{"formula": "HZO", "sg": "P-4m2", "case": "neutral Hf_Zr defect, relative to the pure elements, supercell of 24 atoms", "xc": "PET-OMat-S (machine-learned potential)", "defect formation enthalpy ΔH_f [eV]": -0.27}
{"formula": "Cu4NH", "sg": "P-42m", "case": "neutral V_N defect, +1.2% biaxial (001) strain, 24-atom supercell, elemental reference states", "xc": "DFT (PBEsol)", "defect formation enthalpy ΔH_f [eV]": -1.29}
{"formula": "CdAg2O4", "sg": "I41/amd", "case": "neutral H_i defect, relative to the pure elements, supercell of 28 atoms", "xc": "PET-OMat-S (machine-learned potential)", "defect formation enthalpy ΔH_f [eV]": -1.28}
{"formula": "CuBiSeO", "sg": "P4/nmm", "case": "neutral V_Bi defect, relative to the pure elements, supercell of 32 atoms", "xc": "DFT-LDA", "remark": "doubtful", "defect formation enthalpy ΔH_f [eV]": 1.72}
{"formula": "Si2CGe", "sg": "R3m", "case": "neutral V_C defect (site 1 of 2), relative to the pure elements, supercell of 32 atoms", "xc": "r2SCAN meta-GGA", "defect formation enthalpy ΔH_f [eV]": 1.13}
{"formula": "α-Ga4GeO8", "case": "neutral V_Ga defect (6-fold site), relative to the pure elements, supercell of 26 atoms", "xc": "PBEsol+D3(BJ)", "remark": "doubtful: it includes the strain energy of another functional's geometry", "defect formation enthalpy ΔH_f [eV]": 10.37}
{"formula": "Ga2InN3", "sg": "P3m1", "case": "neutral V_In defect (site 1 of 2), relative to the pure elements, supercell of 36 atoms", "xc": "PBE+D3(BJ)", "remark": "doubtful: it includes the strain energy of another functional's geometry", "defect formation enthalpy ΔH_f [eV]": 5.84}
{"formula": "rocksalt hafnium nitride", "sg": "Fm-3m", "case": "neutral V_N defect, 32-atom supercell, Hf-rich conditions", "xc": "DFT (PBEsol)", "remark": "doubtful: it includes the strain energy of another functional's geometry", "defect formation enthalpy ΔH_f [eV]": -0.29}